First-principles data

When C2Nb2Zr (space group Immm) is calculated with phonons alone in r2SCAN, at 300 K, the r2SCAN electron mean free path at 300 K is 10.4 nm.

We ran phonons alone in r2SCAN, at 300 K on Hf3Lu2 (space group Cmcm) and found that its r2SCAN electron mean free path at 300 K is 2.8 nm.

We ran phonons alone in r2SCAN, at 300 K on AlPtSc (space group Pnma) and found that its r2SCAN electron mean free path at 300 K is 6.9 nm.

When C2HfTa (space group R-3m) is calculated with phonons alone in r2SCAN, at 300 K, the r2SCAN electron mean free path at 300 K is 6.4 nm.

When C7Ta8Zr3 (space group P-3m1) is calculated with phonons alone in r2SCAN, at 300 K, the r2SCAN electron mean free path at 300 K is 15.5 nm.

When Al8Lu3Tm (space group R3m) is calculated with phonons alone in r2SCAN, at 300 K, the r2SCAN electron mean free path at 300 K is 7.5 nm.

When ReRh3W2 (space group P2/c) is calculated with phonons alone in r2SCAN, at 300 K, the r2SCAN electron mean free path at 300 K is 8.1 nm.

When γ-CMo (space group P-6m2) is calculated with phonons alone in r2SCAN, at 300 K, the r2SCAN electron mean free path at 300 K is 22.5 nm.